Computed values

## triclinic K<sub>2</sub>UO<sub>2</sub>(C<sub>2</sub>O<sub>4</sub>)(SO<sub>4</sub>)·3H<sub>2</sub>O (space group P-1)
r2SCAN+U results
K 3p orbital occupancy per atom: 6.0
barycentre of the filled part of the K 3p band referenced to the valence band edge E<sub>v</sub>: -10.77 eV
U 6d orbital occupancy per atom: 1.7
barycentre of the filled part of the U 6d band referenced to the valence band edge E<sub>v</sub>: -4.09 eV
U 5f orbital occupancy per atom: 2.6
barycentre of the filled part of the U 5f band referenced to the valence band edge E<sub>v</sub>: -2.29 eV

## orthorhombic La<sub>2</sub>MnScSe<sub>5</sub> (space group Cmc2<sub>1</sub>)
r2SCAN meta-GGA results
Se 4p orbital occupancy per atom: 4.7
occupied Se 4p band centre relative to E<sub>F</sub>: -4.31 eV

## MgCrV3S8 (space group R3m)
r2SCAN meta-GGA results
Cr 3d orbital occupancy per atom: 4.7
occupied Cr 3d band centre relative to E<sub>F</sub>: -2.39 eV
V 3d orbital occupancy per atom: 3.6
occupied V 3d band centre relative to E<sub>F</sub>: -2.47 eV
S 3p orbital occupancy per atom: 4.7
occupied S 3p band centre relative to E<sub>F</sub>: -3.18 eV

## Tl2TiO3 (space group Pnma)
r2SCAN meta-GGA results
Tl 6s orbital occupancy per atom: 1.7
barycentre of the filled part of the Tl 6s band referenced to the valence band edge E<sub>v</sub>: -3.41 eV
Tl 6p orbital occupancy per atom: 0.7
barycentre of the filled part of the Tl 6p band referenced to the valence band edge E<sub>v</sub>: -2.71 eV
Ti 3d orbital occupancy per atom: 2.0
barycentre of the filled part of the Ti 3d band referenced to the valence band edge E<sub>v</sub>: -3.28 eV

## Ba2EuNbO6 (space group C2/c)
r2SCAN meta-GGA results
Ba 5p orbital occupancy per atom: 5.9
barycentre of the filled part of the Ba 5p band referenced to the valence band edge E<sub>v</sub>: -11.29 eV
Eu 5d orbital occupancy per atom: 1.4
barycentre of the filled part of the Eu 5d band referenced to the valence band edge E<sub>v</sub>: -2.93 eV
Eu 4f orbital occupancy per atom: 6.2
barycentre of the filled part of the Eu 4f band referenced to the valence band edge E<sub>v</sub>: -0.89 eV

## triclinic AgReCl<sub>4</sub> (space group P-1)
r2SCAN+rVV10 results
Ag 4d orbital occupancy per atom: 9.9
barycentre of the filled part of the Ag 4d band referenced to the valence band edge E<sub>v</sub>: -2.20 eV
Re 5d orbital occupancy per atom: 5.2
barycentre of the filled part of the Re 5d band referenced to the valence band edge E<sub>v</sub>: -3.39 eV
Cl 3p orbital occupancy per atom: 5.4
barycentre of the filled part of the Cl 3p band referenced to the valence band edge E<sub>v</sub>: -3.34 eV

## tetragonal MnFeTe<sub>2</sub> (space group P-4m2)
r2SCAN+rVV10 results
Te 5p orbital occupancy per atom: 4.6
barycentre of the filled part of the Te 5p band referenced to the valence band edge E<sub>v</sub>: -2.72 eV

## orthorhombic IrF<sub>4</sub> (space group Cmce)
r2SCAN+rVV10 results
Ir 5d orbital occupancy per atom: 6.5
barycentre of the filled part of the Ir 5d band referenced to the valence band edge E<sub>v</sub>: -3.51 eV
F 2p orbital occupancy per atom: 5.5
barycentre of the filled part of the F 2p band referenced to the valence band edge E<sub>v</sub>: -5.01 eV

## RbBa2Cr2F11 (space group I4/mmm)
r2SCAN+U results
Rb 4p orbital occupancy per atom: 6.0
barycentre of the filled part of the Rb 4p band referenced to the valence band edge E<sub>v</sub>: -8.58 eV
Ba 5p orbital occupancy per atom: 5.9
barycentre of the filled part of the Ba 5p band referenced to the valence band edge E<sub>v</sub>: -10.50 eV
Cr 3d orbital occupancy per atom: 3.9
barycentre of the filled part of the Cr 3d band referenced to the valence band edge E<sub>v</sub>: -2.00 eV

## tetragonal Nb<sub>3</sub>Mo<sub>4</sub> (space group I4/mmm)
r2SCAN meta-GGA results
Nb 4d orbital occupancy per atom: 4.1
occupied Nb 4d band centre relative to E<sub>F</sub>: -2.20 eV
Mo 4d orbital occupancy per atom: 5.2
occupied Mo 4d band centre relative to E<sub>F</sub>: -2.20 eV

## orthorhombic La<sub>2</sub>AuAlTe<sub>5</sub> (space group Cmc2<sub>1</sub>)
r2SCAN+rVV10 results
Te 5s orbital occupancy per atom: 1.7
barycentre of the filled part of the Te 5s band referenced to the valence band edge E<sub>v</sub>: -11.20 eV
Te 5p orbital occupancy per atom: 4.4
barycentre of the filled part of the Te 5p band referenced to the valence band edge E<sub>v</sub>: -2.63 eV

## monoclinic Sm<sub>3</sub>OSF<sub>5</sub> (space group Pm)
r2SCAN meta-GGA results
F 2p orbital occupancy per atom: 5.5
barycentre of the filled part of the F 2p band referenced to the valence band edge E<sub>v</sub>: -4.52 eV

## tetragonal Ag<sub>2</sub>Zn<sub>2</sub>Ga (space group P4/mbm)
r2SCAN meta-GGA results
Ga 4p orbital occupancy per atom: 2.4
occupied Ga 4p band centre relative to E<sub>F</sub>: -3.46 eV

## La2Ni3AuGa4 (space group P-4m2)
r2SCAN meta-GGA results
Au 5d orbital occupancy per atom: 9.5
occupied Au 5d band centre relative to E<sub>F</sub>: -5.26 eV
Ga 4s orbital occupancy per atom: 1.2
occupied Ga 4s band centre relative to E<sub>F</sub>: -6.48 eV
Ga 4p orbital occupancy per atom: 2.3
occupied Ga 4p band centre relative to E<sub>F</sub>: -2.75 eV

## cubic Gd<sub>2</sub>MgTl (space group Fm-3m)
r2SCAN meta-GGA results
Tl 6p orbital occupancy per atom: 2.6
occupied Tl 6p band centre relative to E<sub>F</sub>: -1.75 eV

## trigonal LaMnCrO<sub>6</sub> (space group P-31c)
r2SCAN+U results
Cr 3d orbital occupancy per atom: 3.8
barycentre of the filled part of the Cr 3d band referenced to the valence band edge E<sub>v</sub>: -3.80 eV
O 2p orbital occupancy per atom: 4.8
barycentre of the filled part of the O 2p band referenced to the valence band edge E<sub>v</sub>: -2.92 eV

## triclinic C<sub>28</sub>H<sub>12</sub>F<sub>2</sub>I<sub>2</sub>N<sub>4</sub>S<sub>12</sub> (space group P-1)
r2SCAN+rVV10 results
C 2p orbital occupancy per atom: 2.5
occupied C 2p band centre relative to E<sub>F</sub>: -6.24 eV
H 1s orbital occupancy per atom: 0.6
occupied H 1s band centre relative to E<sub>F</sub>: -6.87 eV
N 2p orbital occupancy per atom: 3.5
occupied N 2p band centre relative to E<sub>F</sub>: -4.67 eV

## monoclinic C<sub>6</sub>H<sub>14</sub>N<sub>8</sub>NiO<sub>2</sub> (space group P2<sub>1</sub>/c)
r2SCAN+rVV10 results
Ni 3d orbital occupancy per atom: 8.5
barycentre of the filled part of the Ni 3d band referenced to the valence band edge E<sub>v</sub>: -1.43 eV
C 2p orbital occupancy per atom: 2.7
barycentre of the filled part of the C 2p band referenced to the valence band edge E<sub>v</sub>: -6.26 eV
O 2p orbital occupancy per atom: 4.4
barycentre of the filled part of the O 2p band referenced to the valence band edge E<sub>v</sub>: -4.20 eV

## tetragonal La<sub>2</sub>Pt<sub>4</sub>GeSb<sub>3</sub> (space group P-4m2)
r2SCAN meta-GGA results
Sb 5p orbital occupancy per atom: 3.3
occupied Sb 5p band centre relative to E<sub>F</sub>: -4.20 eV

## Y5In2Te2 (space group Cmce)
r2SCAN+rVV10 results
Te 5s orbital occupancy per atom: 1.6
occupied Te 5s band centre relative to E<sub>F</sub>: -12.54 eV
Te 5p orbital occupancy per atom: 4.5
occupied Te 5p band centre relative to E<sub>F</sub>: -4.27 eV

## trigonal VAlGe (space group P3<sub>2</sub>12)
r2SCAN meta-GGA results
Ge 4p orbital occupancy per atom: 2.9
occupied Ge 4p band centre relative to E<sub>F</sub>: -3.61 eV

## hexagonal Ca<sub>3</sub>In<sub>4</sub>Ge<sub>2</sub> (space group P-62m)
r2SCAN meta-GGA results
Ge 4p orbital occupancy per atom: 3.5
occupied Ge 4p band centre relative to E<sub>F</sub>: -2.49 eV

## trigonal NaTlHfF<sub>6</sub> (space group P-31c)
r2SCAN meta-GGA results
Tl 6s orbital occupancy per atom: 1.9
barycentre of the filled part of the Tl 6s band referenced to the valence band edge E<sub>v</sub>: -1.25 eV
Tl 6p orbital occupancy per atom: 0.3
barycentre of the filled part of the Tl 6p band referenced to the valence band edge E<sub>v</sub>: -2.99 eV
Hf 5d orbital occupancy per atom: 1.5
barycentre of the filled part of the Hf 5d band referenced to the valence band edge E<sub>v</sub>: -3.64 eV

## hexagonal Hf<sub>3</sub>V<sub>2</sub>Ga<sub>3</sub> (space group P6<sub>3</sub>/mcm)
r2SCAN meta-GGA results
Hf 5d orbital occupancy per atom: 3.0
occupied Hf 5d band centre relative to E<sub>F</sub>: -1.77 eV
V 3d orbital occupancy per atom: 3.8
occupied V 3d band centre relative to E<sub>F</sub>: -1.25 eV
Ga 4s orbital occupancy per atom: 1.1
occupied Ga 4s band centre relative to E<sub>F</sub>: -6.65 eV